DFT results

With DFT (r2SCAN), we obtain for Cs₃LiF₄ in #12 (remark: without LO-TO splitting) an ω_max(Γ) of 553 cm-1. Calculations on BaMn₂V₂O₈ in #148 with r2SCAN+U (remark: without LO-TO splitting) yield an ω_max(Γ) of 948 cm-1. With r2SCAN+U, we obtain for Ba₅Nd₈Mn₄O₂₁ in #87 (remark: without LO-TO splitting) an ω_max(Γ) of 576 cm-1. With r2SCAN+rVV10, we obtain for HgCd₂Se₂S in #36 (remark: without LO-TO splitting) an ω_max(Γ) of 276 cm-1. Calculations on calcium superoxide in #10 with r2SCAN+rVV10 (remark: without LO-TO splitting) yield an ω_max(Γ) of 1583 cm-1. With DFT (r2SCAN), we obtain for Ca3NbO6 in R-3 (remark: has imaginary modes; without LO-TO splitting) an ω_max(Γ) of 721 cm-1. Calculations on NaCo(SO₄)F·2H₂O in #11 with r2SCAN+U (remark: without LO-TO splitting) yield an ω_max(Γ) of 3598 cm-1. With DFT (r2SCAN), we obtain for BaPdSi in #198 (remark: without LO-TO splitting) an ω_max(Γ) of 317 cm-1. With r2SCAN+rVV10, we obtain for Ag₂ScGaSe₄ in #82 (remark: without LO-TO splitting) an ω_max(Γ) of 283 cm-1. With DFT (r2SCAN), we obtain for MgCdS₂ in #115 (remark: without LO-TO splitting) an ω_max(Γ) of 339 cm-1. With r2SCAN+rVV10, we obtain for In₂Se₂S in #109 (remark: without LO-TO splitting) an ω_max(Γ) of 342 cm-1. With r2SCAN+rVV10, we obtain for BaSiSe₃ in #12 (remark: without LO-TO splitting) an ω_max(Γ) of 472 cm-1. With PBEsol+U, we obtain for La2NiO4 in P42/ncm (remark: without LO-TO splitting) an ω_max(Γ) of 682 cm-1. Calculations on Pd₂B in #58 with DFT (r2SCAN) (remark: without LO-TO splitting) yield an ω_max(Γ) of 572 cm-1. Calculations on In₅As₃S₃ in #25 with r2SCAN+rVV10 (remark: without LO-TO splitting) yield an ω_max(Γ) of 361 cm-1. Calculations on FeSb₂F₈ in #2 with r2SCAN+U+rVV10 (remark: without LO-TO splitting) yield an ω_max(Γ) of 549 cm-1. With r2SCAN+rVV10, we obtain for C₁₈H₂₀MnN₄O₈ in #2 (remark: without LO-TO splitting) an ω_max(Γ) of 3406 cm-1. With DFT (r2SCAN), we obtain for K₃Ca₂RuO₆ in #12 (remark: without LO-TO splitting) an ω_max(Γ) of 583 cm-1. Calculations on rhombohedral KIO3 in R3m with DFT (r2SCAN) (remark: without LO-TO splitting) yield an ω_max(Γ) of 746 cm-1. With DFT (r2SCAN), we obtain for MgZn₂WN₄ in #121 (remark: without LO-TO splitting) an ω_max(Γ) of 899 cm-1. Calculations on CrV2Se4S2 in P3m1 with r2SCAN+rVV10 (remark: has imaginary modes; without LO-TO splitting) yield an ω_max(Γ) of 366 cm-1. Calculations on Ca3Ga3SbSi2O14 in P321 with DFT (r2SCAN) (remark: without LO-TO splitting) yield an ω_max(Γ) of 996 cm-1. Calculations on MgGaAlTeSe₃ in #1 with r2SCAN+rVV10 (remark: without LO-TO splitting) yield an ω_max(Γ) of 360 cm-1. With r2SCAN+U, we obtain for Bi2CoFeO6 in P4mm (remark: has imaginary modes; without LO-TO splitting) an ω_max(Γ) of 744 cm-1.